Computed values

crystal, case, method, remark, initial-state ΔBE(Ga 1s) vs. the Ga mean in the defect-free film [eV], initial-state Ga 1s core-level binding energy shift relative to the same atom in the defect-free structure [eV]
amorphous InGaZnO4 of low density (5.53 g/cm³), "Ga atom (bonded to 4 O; to 5 O without the defect; 2.50 Å from the defect) at an O vacancy (charge +2; the missing O was bonded to 2 In and 2 Ga; nearest metals In at 2.3 Å, Ga at 2.5 Å, In at 2.6 Å, Ga at 3.0 Å and Ga at 3.3 Å)", r2SCAN meta-GGA, "not checked against measurements; a learned potential made the glass; without the cell's charged background, about 0.2 eV higher per unit of positive charge; with the core hole its sign may differ", 0.64, 0.27